DFT results

Formula; Case; Functional; Remark; Quadrupole coupling C_Q of ¹¹⁵In [MHz]
amorphous-phase InGaZnO₄; "In atom (bonded to 5 O; 3.91 Å from the defect) at interstitial H (charge -1; as H on metal; nearest metals Zn at 1.6 Å, In at 2.0 Å, Zn at 2.5 Å, Zn at 2.5 Å and Ga at 3.0 Å)"; LAK on r2SCAN geometries; "such values missed their lab check, which had only other elements; a learned potential made the glass; usually not the lowest form at this charge"; 235